Calculated properties

| Formula | Space group | Method | Remark | Result |
|---|---|---|---|---|
| Zr₆MnCu | #139 | r²SCAN | - | colour CIELAB (L*) 81; colour CIELAB (a*) 2; colour CIELAB (b*) 3; colour CIELAB (C*) 4 |
| VMn₂Ga₅ | #139 | r²SCAN | - | mean interband ε2 from 800 to 2500 nm 35 |
| Ca₆PtAu | #38 | r²SCAN | - | states at the Fermi level 0.71 per eV per atom |
| VRuRhGa | #216 | r²SCAN | - | reflectance (450 nm) 54 %; reflectance (550 nm) 56 %; reflectance (633 nm) 57 %; reflectance (650 nm) 57 % |
| Ba₂TbTaO₆ | #225 | HSE | 4f levels left out | calculated band gap 5.0 eV |
| Ca₅Zn₄Ga | #123 | r²SCAN | - | width of hyperbolic range 0.00 eV; mean interband ε2 from 800 to 2500 nm 14 |
| BaNiAl | #198 | r²SCAN | - | reflectance (450 nm) 46 %; reflectance (550 nm) 53 %; reflectance (633 nm) 56 %; reflectance (650 nm) 55 % |
| Rb₂NpO₂F₄ | #12 | r²SCAN | - | magnetic moment 0.1 μB per atom |